First-principles data

When W substituting for V in FeVO4 [I-4m2] (1 in 4) is calculated with HSE06 (remark: doubtful: it includes the strain energy of another functional's geometry), the substitution energy E_sub is 1.7 eV. We ran HSE06 on a (11-20) slab of CdZn3S4 [R3m, no. 160] (slab thickness = 7.7 Å) and found that its average distance from each atom to its closest neighbor is 2.313 Å, its film thickness measured between the outermost atomic centers is 6.641 Å and its minimum interatomic distance is 2.251 Å.